Calculated properties

compound	space group	expt.	method	bulk modulus [GPa]
Al$_{3}$BC	P6$_{3}$cm	-	r²SCAN	152
KGdSnO$_{4}$	P$\bar{4}$2$_{1}$m	-	r²SCAN	94
LiYbYWO6	P21	-	r²SCAN	123
Ru$_{4}$AlSi$_{3}$	P4/mmm	-	r²SCAN	269
LiMg$_{15}$Al$_{2}$Te$_{18}$	P$\bar{1}$	-	r²SCAN	29
Be4ZrN4	C2/c	-	r²SCAN	210
BiAlI$_{4}$Br$_{2}$	P$\bar{1}$	-	r2SCAN+rVV10	10
Bi$_{3}$SbS$_{6}$	Pm	-	r2SCAN+rVV10	35
CaMg$_{3}$ScO$_{4}$N	R3m	-	r²SCAN	155
RbHf$_{6}$N$_{7}$	P3m1	-	r²SCAN	199
Au$_{2}$SnWO$_{6}$	C2	-	r²SCAN	61
BaNb$_{2}$O$_{4}$	P6$_{3}$/mmc	-	r²SCAN	152
Li$_{11}$Ti$_{5}$O$_{16}$	P$\bar{1}$	-	r²SCAN	113
manganese molybdate (MnMoO$_{4}$)	Cmcm	-	r²SCAN	59
HgSn9Se18	R-3m	-	r2SCAN+rVV10	29
Na$_{2}$LaNdTe$_{4}$	Cm	-	r²SCAN	33
La$_{3}$Lu$_{3}$MoSb$_{2}$	P$\bar{6}$2m	-	GGA-PBEsol	62
Bi$_{2}$GaTiVO$_{9}$	Cm	-	r2SCAN+rVV10	87
boric oxide (B$_{2}$O$_{3}$)	Pbcn	B2O3 (amorphous): bulk modulus 12.1 GPa (293 K)	r²SCAN	164
Sr$_{7}$Pd$_{5}$Pt$_{12}$	P$\bar{4}$3m	-	r²SCAN	120
spinel manganese thiochromite	Fd$\bar{3}$m	-	r²SCAN	88
V5O12	Pmmn	-	r²SCAN	62
Pa$_{3}$N$_{4}$Te	R$\bar{3}$m	-	r²SCAN	150
Ga2O3	Pnma	Ga2O3 (β, C2/m): bulk modulus 185 GPa (single crystal)	r2SCAN+rVV10	188